First-principles data

- monoclinic BiIn2Ni2Pd2Sb (Pm): PET-OMat-S (machine-learned potential) (remark: without LO-TO splitting) highest zone-center phonon 220 cm⁻¹
- rhombohedral hafnium gallium nitride (Hf6GaN) (R-3): MACE-MPA-0 (machine-learned potential) (remark: without LO-TO splitting) highest zone-center phonon 415 cm⁻¹
- monoclinic C2N2O6S2 (C2/c), under 6 GPa: r2SCAN+D3(BJ) (remark: without LO-TO splitting) highest zone-center phonon 1744 cm⁻¹
- orthorhombic Ti3Ir2Cu2Al intermetallic (Pmm2): PET-OMat-S (machine-learned potential) (remark: without LO-TO splitting) highest zone-center phonon 319 cm⁻¹
- cubic V3Ag intermetallic (Pm-3m): LDA (remark: without LO-TO splitting) highest zone-center phonon 283 cm⁻¹
- hexagonal copper silver antimonide (CuAg6Sb2) (P-62m): PET-OMat-S (machine-learned potential) (remark: without LO-TO splitting) highest zone-center phonon 199 cm⁻¹
- trigonal yttrium zinc oxide (YZn2O6) (P-31m): PET-OMat-S (machine-learned potential) (remark: doubtful: it relaxed to a cell whose proportions differ from the given one's by over 8%; without LO-TO splitting) highest zone-center phonon 543 cm⁻¹
- orthorhombic Cd2Pb2SeTe3 (Amm2): MACE-MPA-0 (machine-learned potential) (remark: without LO-TO splitting) highest zone-center phonon 134 cm⁻¹
- orthorhombic CTe2 (Cmce), under 1.5 GPa: vdW-DF-C09 (remark: without LO-TO splitting) highest zone-center phonon 967 cm⁻¹
- tetragonal manganese gold tin sulfide (Mn2AuSnS4) (I-42m): MACE-MPA-0 (machine-learned potential) (remark: without LO-TO splitting) highest zone-center phonon 262 cm⁻¹
- tetragonal V2NbIr3 intermetallic (P4/mmm): HSEsol (remark: without LO-TO splitting) highest zone-center phonon 320 cm⁻¹
- rhombohedral Sc4Ni3In intermetallic (R-3m): PET-OMat-S (machine-learned potential) (remark: without LO-TO splitting) highest zone-center phonon 244 cm⁻¹
- triclinic C22H19NOSe (P1), under 2 GPa: rVV10 (remark: doubtful: the cell isn't fully relaxed; without LO-TO splitting) highest zone-center phonon 3144 cm⁻¹
- YFeO3 (R-3c): PET-OMat-S (machine-learned potential) (remark: without LO-TO splitting) highest zone-center phonon 634 cm⁻¹
- monoclinic Ag2CuS2Se2Si (C2): PET-MAD-S 1.6 (machine-learned potential) (remark: without LO-TO splitting) highest zone-center phonon 454 cm⁻¹
- MgHg3TeSe3 (Cm): PET-OMAD-S (machine-learned potential) (remark: without LO-TO splitting) highest zone-center phonon 272 cm⁻¹
- cubic PtCuGaIn intermetallic (F-43m): HSE06 (remark: without LO-TO splitting) highest zone-center phonon 159 cm⁻¹
- tetragonal B3N5Sc2 (I-4m2): MACE-MPA-0 (machine-learned potential) (remark: without LO-TO splitting) highest zone-center phonon 1025 cm⁻¹
- triclinic Ga2MnS2Se2 (P1): PBEsol (remark: without LO-TO splitting) highest zone-center phonon 336 cm⁻¹
- Rh5Pd2Zn (I4/mmm): MACE-MPA-0 (machine-learned potential) (remark: without LO-TO splitting) highest zone-center phonon 207 cm⁻¹
- monoclinic gold zinc indium selenide (AuZnInSe3) (Cm): SOGGA (remark: without LO-TO splitting) highest zone-center phonon 230 cm⁻¹
- SbGaCl6 (R-3): SevenNet-0 (machine-learned potential) (remark: without LO-TO splitting) highest zone-center phonon 290 cm⁻¹
- orthorhombic AuCd2 intermetallic (Immm): PBEsol (remark: without LO-TO splitting) highest zone-center phonon 148 cm⁻¹
- BaTaCoO6 (P312): PBEsol (remark: without LO-TO splitting) highest zone-center phonon 734 cm⁻¹
- Ca2GeO4 (Ama2): MACE-MPA-0 (machine-learned potential) (remark: without LO-TO splitting) highest zone-center phonon 707 cm⁻¹
- cubic NbMo intermetallic (Pm-3m): PBEsol (remark: without LO-TO splitting) highest zone-center phonon 258 cm⁻¹
- cubic NbCu3 intermetallic (Pm-3m): PBEsol (remark: without LO-TO splitting) highest zone-center phonon 197 cm⁻¹
- Mn2Fe3Ni5 (P4/mmm): PBEsol (remark: without LO-TO splitting) highest zone-center phonon 291 cm⁻¹
- orthorhombic WMoIr2Co4 intermetallic (Amm2): PBEsol (remark: without LO-TO splitting) highest zone-center phonon 274 cm⁻¹
- rhombohedral F2HLi (R-3m), biaxial ε_∥ = +1.5%, (11-20) plane: PBEsol (remark: without LO-TO splitting) highest zone-center phonon 1841 cm⁻¹
- C6Cl2N2S4 (P21/c), at 8 GPa: r2SCAN+D3(BJ) (remark: without LO-TO splitting) highest zone-center phonon 1597 cm⁻¹
- rock-salt YN (Fm-3m): PBEsol (remark: without LO-TO splitting) highest zone-center phonon 187 cm⁻¹